Ag, interstitial He diffusion by r²SCAN -> 3D migration barrier 0.14 eV
AlN, interstitial Fe diffusion, +2 charge state by RPA+ on HSE06's orbitals (remark: At the highest saddle the closed shell isn't the lowest electronic state; If the spin changes on the way, to 4 unpaired electrons, the barrier in r2SCAN could be as low as 1.30 eV; In HSE06 the form with 4 unpaired electrons is 0.10 eV lower, and its own barrier is 1.11 eV; If the spin changes on the way, to 2 unpaired electrons, the barrier in r2SCAN in the smaller cell could be as low as 1.97 eV; In earlier runs, with structures that HSE06 relaxed itself, its barrier was 3.36 eV, so r2SCAN's may not suit this or the later methods; this method missed its lab check) -> migration energy within the (0 0 1) plane 3.50 eV
rutile TiO2, vacancy-mediated Ge diffusion on the Ti sublattice, -4 charge state by r²SCAN (remark: this method missed its lab check) -> ΔEm ([0 0 1] direction) 1.68 eV
rock-salt SrTe, Te vacancy migration, +2 charge state by CCSD(T) embedded in RPA+ (remark: not checked against measurements) -> Em (shortest jump, 4.74 Å) 1.76 eV
AlAs, Ar migration by the interstitial mechanism, zinc-blende, charge 0 by RPA+ on r²SCAN's orbitals -> 3D migration barrier 1.22 eV
BN, Br migration by the interstitial mechanism, zinc-blende, charge -1 by CCSD(T) embedded in RPA+ (remark: this method missed its lab check) -> 3D migration barrier 4.02 eV
monoclinic La2W3O12 [C2/c, monoclinic], La vacancy migration, ion charge: 3, path: the easiest by HSE06 on a learned potential's paths -> activation energy for migration 1.50 eV
rutile GeO2, interstitial Hf diffusion, +2 charge state by HSE06 (remark: At the lowest form or the saddle a carrier is only weakly bound, and spreads over much of the supercell) -> migration barrier within the (0 0 1) plane 3.35 eV
rhombohedral LaAlO3, interstitial P diffusion, -1 charge state by r²SCAN (remark: r2SCAN's barrier changed by -0.32 eV from the smaller supercell to the larger, so it may not be converged in the cell's size) -> 3D migration barrier 1.15 eV
ZnSe, interstitial Mn diffusion, +2 charge state, unpaired electrons: 5 by RPA+ on HSE06's orbitals (remark: this method missed its lab check) -> 3D migration barrier 0.76 eV
ZnTe [F-43m], Se migration by the vacancy mechanism, zinc-blende, on Te's site, paired with a vacancy of Te, charge 0 by HSE06 -> 3D migration barrier 2.10 eV, maximum saddle-point energy of jumps in which the solute moves 1.77 eV
BAs, Si migration by the vacancy mechanism, zinc-blende, on B's site, paired with a vacancy of B, charge -2 by RPA+ on HSE06's orbitals (remark: HSE06's own value at that k-point differs by 0.37 eV from that with the cell's usual sampling, so the defect's levels disperse or its state differs; this method missed its lab check) -> 3D migration barrier 3.70 eV
3R-NbSe2 [R3m], Se migration by the interstitial mechanism, path: the easiest by r²SCAN+rVV10 on a learned potential's paths -> activation energy for migration 0.50 eV
tetragonal SrTiO3, interstitial B diffusion, +3 charge state by CCSD(T) embedded in RPA+ (remark: this method missed its lab check) -> 3D migration barrier 1.91 eV
monoclinic HfO2, O vacancy migration, +2 charge state by HSE06 (remark: not checked against measurements) -> hopping barrier ΔEm for the second-shortest site-to-site jump (2.57 Å) 0.34 eV
rutile SnO2, vacancy-mediated F diffusion on the O sublattice, +1 charge state by RPA+ on HSE06's orbitals (remark: The lowest form has the vacancy as far from the guest as the definition allows, so they may repel, and be kept together only by the definition; In r2SCAN, at the highest saddle, a mostly filled level lies 0.13 eV above the host's conduction edge, so with that method's gap the defect may not hold this charge there; r2SCAN's value in the smaller cell, where this and the later corrections are taken, differs from the larger cell's by 0.21 eV; HSE06's own value at that k-point differs by 0.89 eV from that with the cell's usual sampling, so the defect's levels disperse or its state differs; The program warned of gap_may_close; this method missed its lab check) -> 3D migration barrier 2.72 eV